Computed values

Ni2Si3 (P6_3/mmc, No. 194), Al at the Ni position, 1 in 12 by OFR2 → density of states within about 0.4 eV of the Fermi level 0.277 states/eV per atom
ZnIrLa (P-6m2, No. 187) by HSEsol → calculated band gap 0.00 eV
Ga3ZnCa(1 0 0) (I-4m2, No. 119), 6.2 Å film by HSE12 → work function 4.00 eV
Si4CGe3(1 0 0) (I-42m, No. 121), 13.1 Å film by PBEsol → calculated band gap 0.00 eV
LaP2 (Cc, No. 9), Sr at the La position (site 3 of 4), 1 in 8 by r2SCAN+D4 (remark: doubtful: it includes the strain energy of another functional's geometry) → substitution energy 1.83 eV
CaC12 (P6/mmm, No. 191), 2D sheet, 2 layers by r2SCAN+D3(BJ) → density of states within about 0.2 eV of the Fermi level 0.184 states/eV per atom
Rh4Ir5(0 0 1) (Immm, No. 71), 17.1 Å film by PBEsol → calculated band gap 0.00 eV
InPt6Cr (P4/mmm, No. 123) by HSE06 → density of states within about 0.4 eV of the Fermi level 0.530 states/eV per atom, spin polarisation near the Fermi level 36.00 %, largest spin moment on one atom 3.133 μB
Y8GaGe3Te4 (R-3m), neutral Ge-on-Te antisite (site 1 of 2), 32-atom cell by r2SCAN → density of states within about 0.4 eV of the Fermi level 0.417 states/eV per atom
LiRbSe(1 0 0) (P4/nmm, No. 129), 16.0 Å film by PBEsol → surface energy 0.38 J/m²
VTi5C3N3 (Pm, No. 6), neutral N vacancy (next to 5 Ti and 1 V), 24-atom cell by r2SCAN → mean outward shift of the defect site's first shell of neighbours 0.081 Å, largest shift of a host atom 0.098 Å
MgAgAs-type PtLuSb(1 1 0), 6.8 Å film by PBEsol → work function 4.02 eV
AlCo6Fe5 (Immm, No. 71) by PBEsol → density of states within about 0.4 eV of the Fermi level 0.777 states/eV per atom, spin polarisation near the Fermi level -55.27 %, shear modulus (Hill average) 106.2 GPa, Young's modulus (Hill average) 272.8 GPa, largest spin moment on one atom 2.769 μB, Poisson's ratio (Hill average) 0.284
RhKSe2(10-10) (P-3m1, No. 164), 16.5 Å film by HISS+SOC → calculated smallest direct gap 1.855 eV
ZnSnSbBi(11-20) (R3m, No. 160), 4.5 Å film by r2SCAN → electron affinity 4.14 eV
Ti2Hf3C2N3(0 1 0) (Imm2, No. 44), 4.5 Å film by PET-OMat-S (machine-learned potential) → surface energy 1.37 J/m²